Relaxed structures from a DFT study of the step H* + H* → H2(g) (at an adatom and the nearest rest atom (Si-H and Ge-H)) on otherwise clean Si(111)-2×2 with adatoms

They can include metastable forms, forms that only their symmetry keeps from distorting, and reference structures, such as a clean host or a free molecule. Many lattices were held, and may come from another functional. Learned potentials proposed many of the starting structures, and made any amorphous part.

A slab (1 Ge, 14 H and 98 Si atoms), relaxed in r2SCAN+rVV10 with the first 36 atoms held:
113
Lattice="13.3149 0 0 6.6575 11.5311 0 0 0 25" pbc="T T F"
H 0 0 4.75
H 6.657 0 4.75
H 3.329 1.922 4.75
H 9.986 1.922 4.75
H 6.658 3.844 4.75
H 13.315 3.844 4.75
H 3.329 5.766 4.75
H 9.986 5.766 4.75
H 6.657 7.687 4.75
H 13.315 7.687 4.75
H 9.986 9.609 4.75
H 16.644 9.609 4.75
Si 0 0 6.24
Si 6.657 0 6.24
Si 3.329 1.922 6.24
Si 9.986 1.922 6.24
Si 6.658 3.844 6.24
Si 13.315 3.844 6.24
Si 3.329 5.766 6.24
Si 9.986 5.766 6.24
Si 6.657 7.687 6.24
Si 13.315 7.687 6.24
Si 9.986 9.609 6.24
Si 16.644 9.609 6.24
Si 2.219 0 7.025
Si 8.877 0 7.025
Si 5.548 1.922 7.025
Si 12.205 1.922 7.025
Si 2.219 3.844 7.025
Si 8.877 3.844 7.025
Si 5.548 5.766 7.025
Si 12.205 5.766 7.025
Si 8.877 7.687 7.025
Si 15.534 7.687 7.025
Si 5.548 9.609 7.025
Si 12.205 9.609 7.025
Si 5.543 1.922 9.333
Si 12.208 5.77 9.333
Si 5.55 9.605 9.333
Si 2.214 0.006 9.389
Si 12.208 1.922 9.385
Si 8.875 3.849 9.385
Si 15.529 3.838 9.389
Si 5.555 5.767 9.388
Si 8.874 7.683 9.389
Si 15.531 7.692 9.389
Si 12.213 9.607 9.388
Si 15.533 11.525 9.385
Si 4.45 0.019 10.143
Si 7.733 1.922 10.13
Si 4.45 3.824 10.142
Si 11.114 3.875 10.136
Si 14.4 5.765 10.149
Si 4.45 7.709 10.148
Si 11.108 7.666 10.148
Si 7.742 9.61 10.149
Si 17.771 11.5 10.136
Si 14.419 1.922 10.204
Si 7.769 5.766 10.205
Si 14.426 9.609 10.205
Si 4.48 0.056 12.499
Si 7.709 1.922 12.47
Si 4.48 3.788 12.498
Si 11.13 3.906 12.476
Si 14.343 5.757 12.505
Si 11.13 7.613 12.505
Si 17.787 7.762 12.504
Si 7.685 9.619 12.506
Si 17.788 11.469 12.476
Si 14.403 1.923 12.579
Si 7.776 5.776 12.58
Si 14.434 9.599 12.58
Si 9.994 1.922 12.9
Si 16.64 5.771 12.927
Si 9.983 9.603 12.928
Si 13.305 0.01 13.42
Si 3.309 1.922 13.362
Si 13.306 3.835 13.42
Si 6.677 3.852 13.38
Si 9.982 5.755 13.418
Si 6.659 7.684 13.407
Si 13.317 7.692 13.407
Si 16.639 9.62 13.418
Si 13.334 11.524 13.38
Si 9.988 1.925 15.132
Si 16.629 5.782 15.202
Si 9.972 9.602 15.204
Si 3.309 1.925 15.754
Si 6.701 3.851 15.776
Si 13.193 3.942 15.827
Si 10.127 5.741 15.824
Si 13.241 7.546 15.813
Si 6.585 7.832 15.812
Si 16.783 9.638 15.824
Si 19.849 11.435 15.827
Si 13.36 11.528 15.778
Si 15.539 3.974 16.332
Si 5.426 5.797 16.332
Si 15.587 7.615 16.323
Si 8.931 7.763 16.323
Si 12.084 9.581 16.333
Si 8.88 11.405 16.334
Si 9.022 0.175 16.391
Si 11.992 1.923 16.388
Si 9.021 3.673 16.391
Ge 5.546 1.924 16.537
Si 12.2 5.763 16.927
Si 18.856 9.613 16.927
Si 16.633 5.781 17.61
Si 9.974 9.596 17.611
Si 9.995 1.924 17.808
H 5.529 1.925 18.076
H 9.981 1.924 19.305

A slab (1 Ge, 14 H and 98 Si atoms), relaxed in rev-vdW-DF2 with the first 36 atoms held:
113
Lattice="13.3149 0 0 6.6575 11.5311 0 0 0 25" pbc="T T F"
H 0 0 4.75
H 6.657 0 4.75
H 3.329 1.922 4.75
H 9.986 1.922 4.75
H 6.658 3.844 4.75
H 13.315 3.844 4.75
H 3.329 5.766 4.75
H 9.986 5.766 4.75
H 6.657 7.687 4.75
H 13.315 7.687 4.75
H 9.986 9.609 4.75
H 16.644 9.609 4.75
Si 0 0 6.24
Si 6.657 0 6.24
Si 3.329 1.922 6.24
Si 9.986 1.922 6.24
Si 6.658 3.844 6.24
Si 13.315 3.844 6.24
Si 3.329 5.766 6.24
Si 9.986 5.766 6.24
Si 6.657 7.687 6.24
Si 13.315 7.687 6.24
Si 9.986 9.609 6.24
Si 16.644 9.609 6.24
Si 2.219 0 7.025
Si 8.877 0 7.025
Si 5.548 1.922 7.025
Si 12.205 1.922 7.025
Si 2.219 3.844 7.025
Si 8.877 3.844 7.025
Si 5.548 5.766 7.025
Si 12.205 5.766 7.025
Si 8.877 7.687 7.025
Si 15.534 7.687 7.025
Si 5.548 9.609 7.025
Si 12.205 9.609 7.025
Si 5.542 1.922 9.34
Si 12.208 5.771 9.34
Si 5.551 9.604 9.34
Si 2.214 0.006 9.399
Si 12.207 1.922 9.394
Si 8.875 3.85 9.395
Si 15.528 3.838 9.399
Si 5.556 5.768 9.398
Si 8.873 7.684 9.399
Si 15.531 7.692 9.398
Si 12.213 9.607 9.398
Si 15.533 11.525 9.395
Si 7.731 1.922 10.147
Si 4.451 0.02 10.162
Si 14.418 1.922 10.225
Si 4.451 3.824 10.161
Si 11.115 3.877 10.153
Si 7.77 5.766 10.227
Si 14.399 5.765 10.168
Si 4.45 7.709 10.167
Si 11.108 7.665 10.167
Si 7.741 9.61 10.168
Si 14.427 9.609 10.226
Si 17.772 11.498 10.153
Si 4.483 0.06 12.528
Si 7.704 1.923 12.496
Si 4.484 3.784 12.527
Si 11.133 3.912 12.501
Si 14.336 5.756 12.534
Si 11.133 7.608 12.533
Si 17.789 7.768 12.533
Si 7.678 9.62 12.535
Si 17.791 11.464 12.501
Si 14.4 1.923 12.61
Si 7.777 5.778 12.611
Si 14.435 9.598 12.611
Si 9.994 1.922 12.917
Si 16.64 5.772 12.947
Si 9.982 9.602 12.947
Si 3.307 1.923 13.401
Si 6.679 3.853 13.421
Si 6.658 7.684 13.449
Si 13.317 7.692 13.449
Si 13.337 11.523 13.421
Si 13.303 0.011 13.464
Si 13.303 3.835 13.464
Si 9.982 5.753 13.462
Si 16.64 9.623 13.463
Si 9.988 1.925 15.16
Si 16.627 5.784 15.241
Si 9.968 9.599 15.241
Si 3.304 1.925 15.799
Si 6.705 3.855 15.825
Si 13.364 11.523 15.825
Si 13.184 3.951 15.878
Si 10.137 5.74 15.875
Si 13.235 7.535 15.861
Si 6.579 7.843 15.861
Si 16.795 9.64 15.876
Si 19.839 11.427 15.879
Si 9.028 0.177 16.442
Si 11.99 1.923 16.438
Si 9.027 3.672 16.441
Si 15.533 3.976 16.379
Si 5.427 5.802 16.379
Si 15.584 7.621 16.366
Si 8.927 7.758 16.368
Si 12.083 9.576 16.378
Si 8.873 11.405 16.379
Ge 5.546 1.923 16.595
Si 12.199 5.764 17.027
Si 18.856 9.613 17.028
Si 16.629 5.785 17.691
Si 9.971 9.594 17.691
Si 9.997 1.925 17.885
H 5.527 1.923 18.149
H 9.983 1.925 19.395

A slab (1 Ge, 14 H and 98 Si atoms), relaxed in PBEsol with the first 36 atoms held:
113
Lattice="13.3149 0 0 6.6575 11.5311 0 0 0 25" pbc="T T F"
H 0 0 4.75
H 6.657 0 4.75
H 3.329 1.922 4.75
H 9.986 1.922 4.75
H 6.658 3.844 4.75
H 13.315 3.844 4.75
H 3.329 5.766 4.75
H 9.986 5.766 4.75
H 6.657 7.687 4.75
H 13.315 7.687 4.75
H 9.986 9.609 4.75
H 16.644 9.609 4.75
Si 0 0 6.24
Si 6.657 0 6.24
Si 3.329 1.922 6.24
Si 9.986 1.922 6.24
Si 6.658 3.844 6.24
Si 13.315 3.844 6.24
Si 3.329 5.766 6.24
Si 9.986 5.766 6.24
Si 6.657 7.687 6.24
Si 13.315 7.687 6.24
Si 9.986 9.609 6.24
Si 16.644 9.609 6.24
Si 2.219 0 7.025
Si 8.877 0 7.025
Si 5.548 1.922 7.025
Si 12.205 1.922 7.025
Si 2.219 3.844 7.025
Si 8.877 3.844 7.025
Si 5.548 5.766 7.025
Si 12.205 5.766 7.025
Si 8.877 7.687 7.025
Si 15.534 7.687 7.025
Si 5.548 9.609 7.025
Si 12.205 9.609 7.025
Si 5.542 1.922 9.331
Si 12.208 5.771 9.331
Si 5.551 9.604 9.331
Si 2.214 0.006 9.389
Si 12.207 1.922 9.385
Si 8.876 3.85 9.386
Si 15.528 3.838 9.389
Si 5.556 5.768 9.389
Si 8.874 7.684 9.389
Si 15.531 7.692 9.389
Si 12.213 9.607 9.389
Si 15.533 11.525 9.386
Si 4.451 0.02 10.143
Si 7.731 1.922 10.129
Si 4.451 3.823 10.142
Si 11.116 3.878 10.134
Si 14.399 5.765 10.149
Si 4.45 7.71 10.148
Si 11.108 7.665 10.149
Si 7.741 9.61 10.149
Si 17.773 11.497 10.135
Si 14.419 1.922 10.206
Si 7.769 5.766 10.207
Si 14.427 9.609 10.207
Si 4.484 0.063 12.501
Si 7.7 1.923 12.469
Si 4.484 3.781 12.499
Si 11.135 3.916 12.475
Si 14.332 5.757 12.507
Si 11.134 7.604 12.506
Si 17.79 7.771 12.506
Si 7.675 9.62 12.508
Si 17.792 11.46 12.476
Si 14.4 1.923 12.58
Si 7.776 5.778 12.581
Si 14.433 9.599 12.582
Si 9.995 1.922 12.855
Si 16.639 5.772 12.887
Si 9.982 9.602 12.888
Si 13.305 0.013 13.43
Si 3.305 1.922 13.368
Si 13.306 3.833 13.431
Si 6.679 3.855 13.387
Si 9.979 5.754 13.429
Si 6.659 7.682 13.415
Si 13.317 7.694 13.416
Si 16.636 9.622 13.429
Si 13.336 11.522 13.387
Si 9.988 1.926 15.095
Si 16.624 5.787 15.172
Si 9.968 9.6 15.173
Si 3.305 1.926 15.755
Si 6.702 3.853 15.779
Si 13.184 3.95 15.83
Si 10.136 5.741 15.827
Si 13.235 7.536 15.814
Si 6.58 7.842 15.813
Si 16.793 9.64 15.828
Si 19.839 11.428 15.83
Si 13.363 11.524 15.779
Si 15.534 3.982 16.314
Si 5.419 5.802 16.312
Si 15.586 7.618 16.304
Si 8.93 7.763 16.303
Si 12.077 9.576 16.313
Si 8.875 11.399 16.315
Si 9.03 0.181 16.376
Si 11.985 1.923 16.373
Si 9.028 3.669 16.375
Ge 5.546 1.922 16.536
Si 12.198 5.763 16.961
Si 18.856 9.613 16.961
Si 16.629 5.785 17.602
Si 9.971 9.593 17.603
Si 9.996 1.926 17.799
H 5.528 1.923 18.083
H 9.983 1.926 19.312
